Computed values

1. Tl₂InCrBr₆ in P2₁/c, monoclinic: r2SCAN+U+rVV10 absolute value of the spin moment μ_S at the Cr site (SOC included) 3.07 μ_B
2. KPbNpCl6 in P-31c: r2SCAN+rVV10 absolute value of the spin moment μ_S at the Np site (SOC included) 3.56 μ_B
3. VPd2Pt in P4/mmm: r²SCAN absolute value of the spin moment μ_S at the V site (SOC included) 1.78 μ_B
4. Li₂PaNpS₄ in P2/m, monoclinic: r²SCAN absolute value of the spin moment μ_S at the Pa site (SOC included) 1.01 μ_B, absolute value of the spin moment μ_S at the Np site (SOC included) 3.54 μ_B
5. Ti₂Co₃Pt₃ in Pmmm, orthorhombic: r²SCAN absolute value of the spin moment μ_S at the Ti site (SOC included) 0.51 μ_B, total spin magnetization with SOC 2.74 μB per formula unit
6. Rb₃Ba₂UO₆ in C2/m, monoclinic: r2SCAN+U absolute value of the spin moment μ_S at the U site (SOC included) 0.85 μ_B, total spin magnetization with SOC 0.94 μB per formula unit
7. Fe9Ir3B4 in Pm: r²SCAN absolute value of the spin moment μ_S at the Ir site (SOC included) 0.42 μ_B, absolute value of the spin moment μ_S at the B site (SOC included) 0.16 μ_B, total spin magnetization with SOC 24.16 μB per formula unit
8. KTlNbCl₆ in P3̄1c, trigonal: r2SCAN+rVV10 absolute value of the spin moment μ_S at the Nb site (SOC included) 0.63 μ_B, total spin magnetization with SOC 1.00 μB per formula unit
9. Co₅Ni₄Ir in P1, triclinic: r²SCAN absolute value of the spin moment μ_S at the Co site (SOC included) 2.01 μ_B, absolute value of the spin moment μ_S at the Ni site (SOC included) 0.80 μ_B, absolute value of the spin moment μ_S at the Ir site (SOC included) 0.70 μ_B, total spin magnetization with SOC 13.03 μB per formula unit
10. Ba₄TiRe₂O₁₂ in R3̄m, rhombohedral: r2SCAN+U absolute value of the spin moment μ_S at the Ti site (SOC included) 0.20 μ_B, absolute value of the spin moment μ_S at the Re site (SOC included) 0.32 μ_B, total spin magnetization with SOC 1.85 μB per formula unit
11. CsAmTe₄ in P4/nbm, tetragonal: r2SCAN+rVV10 absolute value of the spin moment μ_S at the Am site (SOC included) 6.14 μ_B
12. Ta₂NbV in P4/mmm, tetragonal: r²SCAN absolute value of the spin moment μ_S at the V site (SOC included) 1.48 μ_B
13. Ba₄NpZr₃O₁₂ in Im3̄m, cubic: r²SCAN absolute value of the spin moment μ_S at the Np site (SOC included) 2.39 μ_B
14. NiAu₈Zn₂ in C2/m, monoclinic: r²SCAN absolute value of the spin moment μ_S at the Ni site (SOC included) 0.37 μ_B
15. Ta2Co21B6 in Fm-3m: r²SCAN absolute value of the spin moment μ_S at the Ta site (SOC included) 0.19 μ_B, total spin magnetization with SOC 24.34 μB per formula unit
16. KU(BO₃)₂ in R3̄, rhombohedral: r2SCAN+U absolute value of the spin moment μ_S at the U site (SOC included) 0.84 μ_B, total spin magnetization with SOC 0.93 μB per formula unit
17. WCrMn₂Fe₂Al₂ in P4̄m2, tetragonal: r²SCAN absolute value of the spin moment μ_S at the Cr site (SOC included) 2.95 μ_B, absolute value of the spin moment μ_S at the Mn site (SOC included) 3.26 μ_B, absolute value of the spin moment μ_S at the Fe site (SOC included) 2.60 μ_B
18. FeSc₂SnO₆ in P1, triclinic: r2SCAN+U absolute value of the spin moment μ_S at the Fe site (SOC included) 3.42 μ_B
19. Hf₂Ti₄In₂N in I4/mmm, tetragonal: r²SCAN absolute value of the spin moment μ_S at the Ti site (SOC included) 0.59 μ_B
20. AuIrF₆ in P1̄, triclinic: r2SCAN+rVV10 absolute value of the spin moment μ_S at the Au site (SOC included) 0.47 μ_B, total spin magnetization with SOC 1.73 μB per formula unit
21. Tl₂PaNpSe₄ in P2/m, monoclinic: r2SCAN+rVV10 absolute value of the spin moment μ_S at the Pa site (SOC included) 1.15 μ_B, absolute value of the spin moment μ_S at the Np site (SOC included) 3.65 μ_B
22. Cs2PuTa3O12 in R-3m: r2SCAN+U absolute value of the spin moment μ_S at the Pu site (SOC included) 1.15 μ_B
23. NH₄NiWSe₄ in P1, triclinic: r2SCAN+rVV10 absolute value of the spin moment μ_S at the Ni site (SOC included) 0.72 μ_B
24. Ta2VF12 in P-1: r2SCAN+U+rVV10 absolute value of the spin moment μ_S at the V site (SOC included) 2.25 μ_B, total spin magnetization with SOC 3.00 μB per formula unit
25. Y4CoAu3 in P4/mmm: r²SCAN absolute value of the spin moment μ_S at the Co site (SOC included) 1.62 μ_B, total spin magnetization with SOC 0.91 μB per formula unit
26. Sr₂YWO₆ in P2₁/c, monoclinic: r2SCAN+U absolute value of the spin moment μ_S at the W site (SOC included) 0.43 μ_B, total spin magnetization with SOC 0.97 μB per formula unit
27. Rb2NpPuSe4 in P2/m: r2SCAN+rVV10 absolute value of the spin moment μ_S at the Np site (SOC included) 3.58 μ_B, absolute value of the spin moment μ_S at the Pu site (SOC included) 4.69 μ_B, total spin magnetization with SOC 8.72 μB per formula unit
28. Ba₃MgRe₂O₉ in P3̄m1, trigonal: r²SCAN absolute value of the spin moment μ_S at the Re site (SOC included) 0.65 μ_B
29. MgPaF6 in I4/m: r²SCAN absolute value of the spin moment μ_S at the Pa site (SOC included) 0.74 μ_B, total spin magnetization with SOC 0.95 μB per formula unit
30. Sr3NiAu in C2/m: r²SCAN absolute value of the spin moment μ_S at the Ni site (SOC included) 0.19 μ_B, total spin magnetization with SOC 0.14 μB per formula unit
31. BaPu2Cl8 in Cm: r2SCAN+U absolute value of the spin moment μ_S at the Pu site (SOC included) 4.61 μ_B, total spin magnetization with SOC 9.70 μB per formula unit
32. Tl₃RuBr₂F₆ in C2/m, monoclinic: r²SCAN absolute value of the spin moment μ_S at the Ru site (SOC included) 1.56 μ_B